Crystal & Space group & Case & Method & Remark & Result \\
\hline
adsorbed Y atom (Y_ad) on free-standing monolayer 1T-PtSe₂ & - & - & r2SCAN+rVV10 & the same atoms are lower as another defect; such values missed their lab check & (1+/0) CTL above the VBM 0.41 eV; (1+/0) CTL below the CBM 1.16 eV; ε(+1/0) − E_vac -5.54 eV; (0/1−) CTL above the VBM 1.06 eV; (0/1−) CTL below the CBM 0.51 eV; ε(0/-1) − E_vac -4.89 eV \\
rock salt magnesium oxide & - & substitutional rhenium impurity at the magnesium site (ReMg), ground-state configuration in each charge state & DD-r2SCAN & not checked against measurements & (2+/1+) CTL above the VBM 4.69 eV; pressure coefficient of the (+2/+1) charge transition level with respect to the valence band edge -13 meV/GPa; pressure coefficient of the depth of the (+2/+1) charge transition level below the conduction band edge 78 meV/GPa \\
rutile tin dioxide & P4₂/mnm, No. 136 & substitutional vanadium impurity at the tin site, total magnetization (μB): 0 for q = +1, 1 for q = 0 & r2SCAN & this method missed its lab check & (1+/0) CTL above the VBM 0.79 eV; (1+/0) CTL below the CBM 0.98 eV \\
ordered In₀.₂₅Al₀.₇₅As & P4̄3m, No. 215 & substitutional palladium impurity at the indium site (PdIn), ordered phase of the alloy & r2SCAN with HSE06 band edges & less sure for a partly filled d or f shell; a charge may not be stable & (2+/1+) CTL above the VBM 0.04 eV; (2+/1+) CTL below the CBM 2.11 eV \\
ordered Ga₀.₇₅Al₀.₂₅P & P4̄3m, No. 215 & substitutional titanium impurity at the gallium site (TiGa), ordered phase of the alloy & DD-RSH-CAM & less sure for a partly filled d or f shell; this method missed its lab check & (1+/0) CTL above the VBM 0.60 eV; (1+/0) CTL below the CBM 1.77 eV; (0/1−) CTL above the VBM 1.75 eV; (0/1−) CTL below the CBM 0.62 eV \\
α-aluminum oxide & - & substitutional calcium impurity at the aluminum site complexed with a substitutional germanium impurity at the aluminum site (CaAl–GeAl), ground-state configuration in each charge state & HSE06 & not checked against measurements & (1+/0) CTL above the VBM 0.70 eV; pressure coefficient of the (+1/0) charge transition level with respect to the valence band edge -4 meV/GPa; pressure coefficient of the depth of the (+1/0) charge transition level below the conduction band edge 56 meV/GPa \\
hawleyite (cadmium sulphide) & - & substitutional iridium impurity at the cadmium site (IrCd) & DD-RSH-CAM & spin-orbit coupling matters here, and is left out; less sure for a partly filled d or f shell; a charge may not be stable & (3+/2+) CTL above the VBM 0.26 eV; (3+/2+) CTL below the CBM 2.42 eV \\
w-aluminum nitride & - & substitutional calcium impurity at the aluminum site complexed with a substitutional hafnium impurity at the aluminum site (CaAl–HfAl), ground-state configuration in each charge state & DD-r2SCAN & not checked against measurements & (0/1−) CTL above the VBM 5.86 eV; pressure coefficient of the (0/-1) charge transition level with respect to the valence band edge 12 meV/GPa; pressure coefficient of the depth of the (0/-1) charge transition level below the conduction band edge 31 meV/GPa \\
extra rhodium atom in CH₂-bridged organosilicate glass (SiCOH) with a CH₂ bridge fraction of 0.25 & - & cell average, taking the minimum-energy configuration from each cell & PBEsol on r2SCAN geometries & not checked against measurements; the glass is a bond-switching model; inside a band & (3+/2+) CTL above the VBM -1.01 eV \\
monoclinic hafnia & P2₁/c, No. 14 & substitutional aluminum impurity at the hafnium site complexed with a substitutional sulfur impurity at the oxygen site (AlHf–SO), ground-state configuration in each charge state & DD-r2SCAN & its two charges lie on unlike sites or axes; not checked against measurements & (3+/1−) CTL above the VBM 2.82 eV; pressure coefficient of the (+3/-1) charge transition level with respect to the valence band edge 19 meV/GPa; pressure coefficient of the depth of the (+3/-1) charge transition level below the conduction band edge -12 meV/GPa \\
hexagonal lanthana & - & substitutional yttrium impurity at the lanthanum site complexed with a missing oxygen atom (YLa–VO), ground-state configuration in each charge state & DD-r2SCAN & not checked against measurements & (1+/0) CTL above the VBM 4.69 eV; pressure coefficient of the (+1/0) charge transition level with respect to the valence band edge 15 meV/GPa; pressure coefficient of the depth of the (+1/0) charge transition level below the conduction band edge -12 meV/GPa \\
bromellite (beryllium oxide) & - & substitutional scandium impurity at the beryllium site (ScBe) & HSE06 & less sure for a partly filled d or f shell; a charge may not be stable; an unsure finite-size correction; the host's gap may be too narrow; this method missed its lab check & (3−/5−) CTL above the VBM 9.49 eV; (3−/5−) CTL below the CBM 0.07 eV \\
GaAl7N8 & Cm & Ir on Al's site, an ordered alloy, on the 4b site with 4 N neighbours at a mean 1.89 Å & DD-RSH-CAM & spin-orbit coupling matters here, and is left out; less sure for a partly filled d or f shell & (1−/2−) CTL above the VBM 5.10 eV; (1−/2−) CTL below the CBM 0.88 eV; (2−/3−) CTL above the VBM 5.64 eV; (2−/3−) CTL below the CBM 0.35 eV \\
ordered Hf₀.₅Zr₀.₅O₂ & Pc, No. 7 & substitutional magnesium impurity at the hafnium site complexed with a hydrogen interstitial defect (Mg_Hf–Hᵢ), net magnetization 1 μB (q = 0), 0 μB (q = -1), metastable geometry for q = -1 & DD-r2SCAN & one charge is never the lowest (negative U) & (0/1−) CTL above the VBM 1.40 eV; (0/1−) CTL below the CBM 4.93 eV \\
luzonite Ga₀.₇₅Al₀.₂₅As & - & substitutional phosphorus impurity at the aluminum site (PAl), ordered phase of the alloy & DD-RSH-CAM & a charge may not be stable & (2+/1+) CTL above the VBM 0.84 eV; (2+/1+) CTL below the CBM 1.05 eV; (1+/0) CTL above the VBM 1.05 eV; (1+/0) CTL below the CBM 0.84 eV; (0/1−) CTL above the VBM 1.80 eV; (0/1−) CTL below the CBM 0.09 eV \\
MgZn7Se8 & F-43m & Ir on Zn's site, an ordered alloy, on the 4b site with 4 Se neighbours at a mean 2.47 Å & HSE06 & spin-orbit coupling matters here, and is left out; less sure for a partly filled d or f shell; a charge may not be stable; the host's gap may be too narrow & (2+/1+) CTL above the VBM 0.20 eV; (2+/1+) CTL below the CBM 2.29 eV \\